compound  system  method  remark  result
Ir(111), with a quarter layer of O in fcc hollows (2×2), after adsorbing 15.7 Cl per nm²  reaction 1/2 Cl2(g) → Cl(surface), periodic surface cell, 1.02 nm² in area  RPBE//r2SCAN+rVV10  r2SCAN+rVV10 missed its lab check; a rebuilt layer, which a real surface needn't reach  average reaction energy from zero to this coverage -0.35 eV; mean reaction energy between 11.8 nm⁻² and this coverage 0.14 eV
initially bare amorphous InGaZnO4, after adsorbing 0.9 HF per nm²  reaction HF(g) → HF(surface, split or whole), 1.16 nm² cell  HSE06//r2SCAN+rVV10  not checked against measurements; one patch of a glass that a learned potential made  average reaction energy from zero to this coverage -1.51 eV